Computed values

Compound	Space group	System	Method	Result
Na2SnBi3	Pmn21	-	r2SCAN+rVV10	magnetic moment per atom 0.0 μ_B/atom
Zn4Al13O22(NO2)2F	P-1	element: N	the Bethe-Salpeter equation for an X-ray absorption spectrum (on r2SCAN's bands)	BSE-calculated cross-section σ at the first peak of the nitrogen K-edge NEXAFS spectrum 7.62 Mb
SrY3Te3I2	P3m1	-	r2SCAN+rVV10	bulk modulus B0 31 GPa
Sr8As5Br	I-4	-	HSE	calculated Eg (direct) 1.89 eV
In2UN4	Fd-3m	-	r²SCAN	magnetic moment per atom 0.0 μ_B/atom
(B3P4H16)(BF4)	P1	(011)-oriented surface	r2SCAN+rVV10	surface energy σ 0.2 J m-2
KInSe	Pmn21	-	DD-r2SCANH with spin-orbit coupling	calculated Eg 2.0 eV
HfSiTe	P4/nmm	spin-orbit: if heavy	the bands' velocities (r2SCAN, with PBEsol's spin-orbit correction)	plasma frequency (r2SCAN, with any SOC correction) 3.47 eV
Ge2Te3	P-31m	-	Eliashberg theory (on r2SCAN's linear response, with PBEsol's spin-orbit correction)	Sommerfeld constant from r2SCAN with any spin-orbit coupling correction included 9.90 mJ/(mol K²); r2SCAN superconducting critical temperature from the anisotropic Eliashberg equations with any spin–orbit coupling (SOC) correction applied 1.7 K; EPC constant λ 0.61; Tc (isotropic Migdal–Eliashberg) 1.5 K; intrinsic London penetration depth from r²SCAN, with any correction for spin-orbit coupling 107 nm; coherence length ξ of the defect-free superconductor from r2SCAN, with any correction for spin-orbit interaction 197 nm
MgAl2As2S	Cmc21	-	HSE	calculated Eg (direct) 3.23 eV; mass density 3.14 g/cc
Ni2CuAs3	P63/mcm	-	GGA-PBEsol	volume per atom 14 Å³/atom
InPSe2S2	C2	-	an optimally tuned hybrid (PBE-based)	tuned short-range Hartree–Fock exchange fraction 31.9 %; spatial spread of the Wannier orbital on which the hybrid functional is tuned 2.26 Å²